Simulation summary

Calculations on a neutral V_Mn center in tetragonal Al3FeMn2 in P4/mmm (Mn-rich limit) with DFT (r2SCAN) (remark: ends as Fe on Mn's site beside a vacancy of Fe) yield a defect formation energy of 1.0 eV.